At the r2SCAN meta-GGA level, aluminum nitride (space group #186) (wurtzite phase, under uniaxial tensile stress in the [21̄1̄3] direction) shows a length of the most stretched Al–N bond at 12.5% tensile strain of 1.995 Å, a length of the most stretched Al–N bond at 15% tensile strain of 2.021 Å, a length of the most stretched Al–N bond at 17.5% tensile strain of 2.049 Å, a length of the most stretched Al–N bond at 20% tensile strain of 2.080 Å, a length of the most stretched Al–N bond at 22.5% tensile strain of 2.115 Å and a length of the most stretched Al–N bond at 24.2% tensile strain of 2.141 Å.